First-principles data

compound & space group & system & theory & remark & result & measured \\
\hline
Sc2Se3 & C2/c & yttrium replacing scandium (site 1 of 2), 1 of 12 replaced & HSE06 & - & calculated largest energy gap near the Fermi level 1.482 eV; calculated electronic gap between occupied and empty levels 1.482 eV & undoped Sc2Se3 (Fddd): band gap = 2.13 eV \\
Ga4BAs4Sb(11-20) & R3m & 7.9 Å thick layer & BEEF-vdW & - & electron affinity χ 4.25 eV & - \\
Y2Pt3ZnGa4 & P-4m2 & neutral antisite zinc on the yttrium sublattice, vs. pure elements, 30 atoms/cell & PET-OMAD-S (machine-learned potential) & doubtful: it relaxed to a cell whose proportions differ from the given one's by over 8% & formation enthalpy 3.09 eV & - \\
CoAsS & P213 & - & HLE17 & - & lowest photon energy hν with α ≥ 10 μm⁻¹ 1.331 eV; power reflection coefficient at 589 nm 53.20 %; n(589 nm) 4.497; extinction coefficient at 589 nm 2.866; n(193 nm) 1.120; extinction coefficient at 193 nm 2.013 & - \\
HfNiP & P-6m2 & - & MS1 & - & density of states within about 0.4 eV of the Fermi energy 0.472 states/eV per atom & - \\
MgAgAs-type ErAuSn & - & - & r2SCAN+SOC & - & density of states within about 0.2 eV of the Fermi energy 1.658 states/eV per atom; maximum atom-resolved spin moment 2.726 μ_B; maximum absolute site-resolved orbital moment m_orb 1.072 μ_B & - \\
EuIn2Ir4Ge4(001) & I-42m & 8.7 Å thick layer & HSE06 & - & density of states within about 0.2 eV of the Fermi energy 0.380 states/eV per atom; spin polarization near E_F 7.37 %; maximum atom-resolved spin moment 6.960 μ_B & - \\
ordered Mg0.8Zn0.2Se & R3m & - & HSE06 & - & cell volume per atom 25.6 Å³/atom & - \\
YAgSe2(11-20) & P-3m1 & 16.1 Å thick layer & mBEEF & doubtful: it includes the strain energy of another functional's geometry & surface energy σ 0.49 J/m² & - \\
Sc5Ni4Zn(110) & P4/mmm & 6.7 Å thick layer & PBEsol & - & electron work function 3.66 eV & - \\
V4FeGe3 & C2/c & Co substituting for Fe, 1 in 4 & SevenNet-0 (machine-learned potential) & - & substitutional energy -0.02 eV & - \\
ZrTa2N & P4/nmm & - & HSE06 & - & density of states within about 0.4 eV of the Fermi energy 0.466 states/eV per atom & - \\
Sc4GeN3 & P63/mmc & - & vdW-DF-cx & doubtful: it includes the strain energy of another functional's geometry & E_f -1.85 eV atom⁻¹ & - \\
TiVC(100) & I-4m2 & 4.1 Å thick layer & PBEsol & doubtful: the gap is so narrow that the bands may be crossed or inverted & calculated energy band gap 0.04 eV & - \\
Hf6NiTe2 & P31m & selenium replacing tellurium, 1 of 6 replaced & TM & doubtful: it includes the strain energy of another functional's geometry & substitutional energy -0.44 eV & - \\
GeSi12C3 & Cm & nitrogen replacing carbon (site 1 of 3), 1 of 6 replaced & r²SCAN & - & substitutional energy -0.97 eV & - \\
CaPdGa2Ge & I4mm & neutral B interstitial, 25-atom cell & r²SCAN & - & density of states within about 0.4 eV of the Fermi energy 0.237 states/eV per atom & - \\
HfZr2TaN4 & P3m1 & neutral zirconium-site vacancy (site 2 of 2), vs. pure elements, 32 atoms/cell & HSE06 & doubtful: it includes the strain energy of another functional's geometry & formation enthalpy 3.79 eV & - \\
orthorhombic LaYO3 & - & lutetium replacing lanthanum, 1 of 8 replaced & HSE06 & - & calculated largest energy gap near the Fermi level 6.309 eV; calculated electronic gap between occupied and empty levels 6.309 eV & - \\
CdSbP & C2 & (100) surface, 6.6 Å film & HISS & doubtful: it includes the strain energy of another functional's geometry & surface energy σ 0.68 J/m² & - \\
Y3NiTe & P21/m & - & PBEsol & - & cell volume per atom 25.0 Å³/atom & - \\
ordered HfSe1.5Te0.5 & C2/m & - & PBEsol & - & density of states within about 0.4 eV of the Fermi energy 0.166 states/eV per atom & - \\
CdPbO3 & R-3 & - & r²SCAN & - & length of lattice vector a 5.679 Å; unit-cell parameter c 15.03 Å & - \\
Nb3Ni5Sb5 & P1 & molybdenum replacing niobium (site 1 of 2), 1 of 6 replaced & PBEsol & - & substitutional energy 1.48 eV & - \\
Y4Hf3O12 & P-1 & - & r2SCAN+rVV10 & doubtful: it includes the strain energy of another functional's geometry & E_f -4.02 eV atom⁻¹ & - \\
HfTi2Si3 & C2 & - & r²SCAN & - & density of states within about 0.4 eV of the Fermi energy 0.394 states/eV per atom; VRH shear modulus G 98.42 GPa; polycrystalline Young's modulus (Hill) 243.6 GPa; mixing energy relative to TiSi and HfSi in the Cmcm structure 21.33 meV per atom; ν_VRH 0.237; longitudinal sound speed in the polycrystalline material 6.691 km/s & - \\
Sn2TeSe6 & - & sheet & HSE06 & - & electron affinity χ 4.90 eV & - \\
full-Heusler TiMn2Al & - & neutral antisite manganese on the titanium sublattice, vs. pure elements, 32 atoms/cell & PET-OMat-S (machine-learned potential) & - & formation enthalpy 0.98 eV & - \\
CaLaCuSSe2 & Cmcm & - & HSE06 & - & calculated largest energy gap near the Fermi level 1.937 eV; calculated electronic gap between occupied and empty levels 1.937 eV & - \\
MgPtPd4(100) & Cmmm & 3.9 Å thick layer & mBEEF & - & calculated energy band gap 0.00 eV & - \\
Y3Rh2PdIn3(10-10) & P-62m & 12.9 Å thick layer & r²SCAN & - & surface energy σ 1.36 J/m² & - \\
CsSrCl3 & P4/mbm & (100) surface, 3.9 Å film & MS1 & - & electron affinity χ 1.75 eV & - \\